First-principles data

optB88-vdW//r2SCAN+rVV10 run on clean ruthenium (0001) surface, reaction CoCp2 → C10H9Co* + H* (by C-H scission; CoCp2 = bis(cyclopentadienyl)cobalt) at a full inhibitor layer of acetylacetone (enol) (bound by Hacac → C5H7O2* + ½ H2; 2.5 per nm²), 1.57 nm² cell (remark: not checked against measurements; the inhibitors move aside, over an unknown barrier) finished: reaction energy (from the separated reactants to the adsorbed products) = -0.56 eV
RPBE//r2SCAN+rVV10 run on clean copper (111) surface, reaction Ir(MeCp)(chd) → Ir(MeCp)* + chd* (Ir(MeCp)(chd) = (1,3-cyclohexadiene)(methylcyclopentadienyl)iridium), 0.88 nm² cell (remark: not checked against measurements) finished: reaction energy (from the separated reactants to the adsorbed products) = 0.74 eV
rev-vdW-DF2//r2SCAN+rVV10 run on clean (100)-oriented TiN surface, reaction MoO2Cl2 → MoO2Cl2* (between the inhibitors) at a full inhibitor layer of 2,2,6,6-tetramethyl-3,5-heptanedione (enol) (bound by Hthd → C11H19O2* + ½ H2; 1.7 per nm²), 1.78 nm² cell (remark: not checked against measurements; its electronic state is in doubt) finished: reaction energy (from the separated reactants to the adsorbed products) = -3.15 eV
ωB97M-V//r2SCAN+rVV10 run on α-cristobalite SiO2(101) with 4.9 Cl per nm², reaction Cl* + MoOCl4 → MoOCl5* (bound by one of its O in the place of that Cl), 1.63 nm² cell (remark: not checked against measurements) finished: reaction energy (from the separated reactants to the adsorbed products) = 0.26 eV
r2SCAN+rVV10 run on bare Pt(111), reaction [C4H7O]* + Hf(NMe2)4 → NMe2* + [C4H7O]Hf(NMe2)3* (Hf(NMe2)4 = tetrakis(dimethylamido)hafnium) at a full inhibitor layer of butanal (bound by butanal → C4H7O* + ½ H2; 5.4 per nm²), less one molecule per cell,, 1.67 nm² cell (remark: not checked against measurements; the reference layer relaxed to a lower form) finished: reaction energy (from the separated reactants to the adsorbed products) = -0.03 eV
rev-vdW-DF2//r2SCAN+rVV10 run on amorphous Al2O3 surface with an OH density of 7.2 nm⁻², reaction SiMe2Cl2 → SiMe2Cl* + Cl* (with one of the surface's OH pulled off it and onto the Si in the product's settled form, so that the unit has no bond to the surface; SiMe2Cl2 = dichlorodimethylsilane), 1.11 nm² cell (remark: not checked against measurements; a product has no bond to the surface, and might desorb; one patch of a glass that a learned potential made; the slab has a lower form) finished: reaction energy (from the separated reactants to the adsorbed products, with the surface annealed) = -1.21 eV
optB88-vdW//r2SCAN+rVV10 run on β-Si3N4(0001) with 6.0 × 10¹⁴ cm⁻² OH and 6.0 × 10¹⁴ cm⁻² NH, reaction N-H* + Ru(C6H6)(chd) → N-Ru(C6H6)(chd·H)* (Ru(C6H6)(chd) = (benzene)(1,3-cyclohexadiene)ruthenium), 1.50 nm² cell (remark: not checked against measurements; other bonds change too; the path runs on past a lower product; the slab has a lower form) finished: reaction energy (from the separated reactants to the adsorbed products) = 2.14 eV
optB88-vdW//r2SCAN+rVV10 run on OH-terminated hexagonal La2O3(0001) at a coverage of 10.0 OH nm⁻², reaction MoCl5 → MoCl4* + Cl* at a full inhibitor layer of aniline (bound by aniline + OH* → C6H6N* + H2O; 3.3 per nm²), less one molecule per cell,, 1.20 nm² cell (remark: not checked against measurements; a product has no bond to the surface, and might desorb; a surface atom is drawn up, over an unknown barrier; other bonds change too; the slab has a lower form; the surface has many forms, and lower ones may exist) finished: reaction energy (from the separated reactants to the adsorbed products) = -3.55 eV